DFT results

single Zn atom adsorbed at the B step edge (triangular microfacet) of Ir(111) / PBEsol (remark: the same calculation in r2SCAN+rVV10 missed its lab check on barriers) / energy barrier for adatom hops across the upper terrace 0.151 eV / step-edge diffusion barrier (hopping along the step's foot) 0.315 eV / barrier for adatom descent by rolling over the step edge, from the upper-edge site 0.226 eV / additional step-edge barrier for hopping down, taken as descent saddle energy minus terrace saddle energy 0.000 eV
the reaction Ru(tmm)(CO)3* → Ru(CH2C(CH)CH2)(CO)3* + H* on Ru(0001) precovered with 7.5 CO per nm², 1.59 nm² cell, tmm: trimethylenemethane / harmonic transition-state theory on RPBE//rev-vdW-DF2 (remark: may be too fast, as any rise to the separated fragments isn't counted; the reactant is unbound in this method, so this means little) / base-10 logarithm of the forward reaction rate constant in s⁻¹ at 200 °C 9.1 / base-10 logarithm of the forward reaction rate constant in s⁻¹ at 300 °C 9.8 / base-10 logarithm of the forward reaction rate constant in s⁻¹ at 400 °C 10.4